- monoclinic SrZn3 in C2/m, no. 12, (100) surface, 10.6 Å film: HSE06 calculated band gap 0.00 eV
- ZrTiPd in P4/nmm, (100) surface, 7.9 Å film: PBEsol surface formation energy 2.17 J m-2
- rhombohedral ordered In0.5Ga0.5P in R-3m, no. 166, Cd_In center, 1 in 8: LDA (remark: doubtful: the moment doesn't fit the electron count, so bands are partly filled on this k-mesh) total spin moment ms of the cell 0.534 Bohr magnetons, maximum spin magnetic moment on a single atom 0.039 Bohr magnetons
- ZrCuSiP in P4/nmm: r²SCAN (remark: doubtful) mean density of states in a window of roughly ±0.4 eV centred on EF 0.152 states/eV per atom
- Hf6PtTe2 in P-62m, (10-10) surface, 19.8 Å film: rMS-RPBEl (remark: doubtful: it includes the strain energy of another functional's geometry) surface formation energy 1.28 J m-2
- tetragonal Zr4FeNi in I422, no. 97, Li_Ni center, 1 in 4: r²SCAN a 6.342 Å, lattice parameter c 5.585 Å, ⟨d⟩ from the doped site to its 10 NNs 2.793 Å, change in cell volume per atom 0.806 %
- wolframite-type InVO4, P_O center (2-fold site), 12.5% P: LDA+U total spin moment ms of the cell 1 Bohr magnetons, maximum spin magnetic moment on a single atom 1.019 Bohr magnetons
- Mg2Pb5S5Se2 in Cm, neutral Se-on-Pb antisite (site 5 of 5), 42-atom cell: HSE06 calculated largest Eg near the Fermi energy 0.801 eV, calculated energy separation between the highest filled and lowest empty states 0.801 eV
- tetragonal Ta4CoSi in I422, no. 97: PBEsol lowest zone-center optical phonon frequency (negative if imaginary) 90.53 1/cm
- orthorhombic Nb4V3C2N5 in Imm2, no. 44, Ta_Nb center (site 3 of 4), 12.5% Ta: HSE12s total spin moment ms of the cell 8.254 Bohr magnetons, maximum spin magnetic moment on a single atom 1.683 Bohr magnetons
- orthorhombic Rb2NiSb2 in Cmcm, no. 63, (100) surface, 14.7 Å film: LDA (remark: doubtful: it includes the strain energy of another functional's geometry) surface formation energy 0.25 J m-2
- BaSrMgPd in R3m: r²SCAN mean density of states in a window of roughly ±0.4 eV centred on EF 0.732 states/eV per atom
- tetragonal NbW5Ga2 in P-4m2, no. 115: SevenNet-l3i5 (machine-learned potential) transverse wave speed cT in a polycrystalline solid 2.168 km/s, Debye temperature ΘD from the average sound velocity 288.2 K
- orthorhombic YScPd in Pnma, no. 62, (001) surface, 16.6 Å film: MS1 calculated band gap 0.00 eV
- orthorhombic BaNi2Si in Pmmn, no. 59: MACE-MPA-0 (machine-learned potential) B0 64 GPa
- Sr4Cu15AgAs8 in Cm: r²SCAN mean density of states in a window of roughly ±0.4 eV centred on EF 0.222 states/eV per atom